First-principles data

Mg2RhIn (P63/mmc) by DFT (r2SCAN) => incompressibility 84 GPa
Li2Mn3GaO8 (C2/m) by r2SCAN+U => incompressibility 137 GPa
BaCu2Si (Pmmn) by DFT (r2SCAN) => incompressibility 62 GPa
La5CuIn4 (P4/mmm) by DFT (r2SCAN) => incompressibility 49 GPa